Computed values

Task: estimate the GGA-PBEsol result for tetragonal Mg₆NiPtPd₄ in I4/mmm, No. 139 (+1.6% uniaxial strain along [001], other dimensions held) (remark: without LO-TO splitting).
Answer: highest optical phonon frequency at Γ 324 cm⁻¹

Task: estimate the EAM (force field) result for Au4Ag3 in I4/mmm (remark: without LO-TO splitting).
Answer: highest optical phonon frequency at Γ 152 cm⁻¹

Task: estimate the r2SCAN+rVV10 result for orthorhombic Ga₂AlB₂N₅ in Imm2, No. 44 (remark: without LO-TO splitting).
Answer: highest optical phonon frequency at Γ 1011 cm⁻¹

Task: estimate the r²SCAN result for monoclinic Sr₆Se₃TeS₂ in C2/m, No. 12 (remark: without LO-TO splitting).
Answer: highest optical phonon frequency at Γ 206 cm⁻¹